Calculated properties

Crystal & Case & Functional & Remark & Fermi level, counted upwards from the conduction band minimum, at which the ion takes two electrons and parts into a neutral O vacancy and a distant ion (charge +1) [eV] \\
\hline
single F-for-O substitution in a low-density model of amorphous InGaZnO$_{4}$ at 5.53 g/cm³ & at an O site originally bonded to Zn at 1.98 Å, In at 2.15 Å, In at 2.40 Å, In at 2.40 Å & HSE06 (relaxed in HSE06) & a learned potential made the glass; not checked against measurements; one site in one model & 0.39 \\